Computed values

PBEsol on HSE06 geometries gives the chlorine-vacancy pair (ClO–VO) in monoclinic zirconium dioxide (space group #14) (charge 0, spin 1/2, on the O site with 3 Zr at a mean 2.09 Å and the O site with 3 Zr at a mean 2.09 Å, about C1 symmetry, nucleus: Zr with 6 O at 2.03 to 2.32 Å, 4.01 Å from the atom with the most spin) (remark: hardly checked against measurements for such a metal; much of the isotropic part may be the PAW potential's error; the isotropic part is numerically unsure by about 3 MHz; the orbital term is left out, and may be large; the isotropic part lacks core polarization) an isotropic ⁹¹Zr HFCC of 8.27 MHz.